First-principles data

Within r²SCAN+rVV10, butanethiol adsorbed on amorphous Si2N2O with 1.7 NH2, 3.4 OH and 3.4 NH per nm² (1.18 nm² cell) (remark: not checked against measurements; one patch of a glass that a learned potential made; the slab has a lower form) is found to have a molecular adsorption energy (negative if bound) of -0.73 eV.
Within r²SCAN+rVV10, (ethylcyclopentadienyl)(pyrrolyl)ruthenium adsorbed on Cu₂O(100) model of the Cu native oxide, with 5.6 bridging OH sites per nm² (lateral cell area: 1.43 nm²) (remark: not checked against measurements) is found to have a molecular adsorption energy (negative if bound) of -1.17 eV.
Within HSE06-D3(BJ)//r²SCAN+rVV10, tetrakis(ethylmethylamido)hafnium adsorbed on a full inhibitor layer of bis(dimethylamino)dimethylsilane (bound by SiMe2(NMe2)2 + H* → SiC4H12N* + C2H7N; 2.1 per nm²), less one molecule per cell, on amorphous SiO2 with 4.1 OH per nm² (1.45 nm² cell) (remark: not checked against measurements; one patch of a glass that a learned potential made; the reference layer relaxed to a lower form; the slab has a lower form) is found to have a molecular adsorption energy (negative if bound) of -1.01 eV.
Within r²SCAN+rVV10, tricarbonyl(trimethylenemethane)ruthenium adsorbed on a full inhibitor layer of 1-octanethiol (bound by OctSH → C8H17S* + ½ H2; 6.1 per nm²), less one molecule per cell, on Cu(111) (clean surface) (lateral cell area: 1.48 nm²) (remark: not checked against measurements) is found to have a molecular adsorption energy (negative if bound) of -0.58 eV.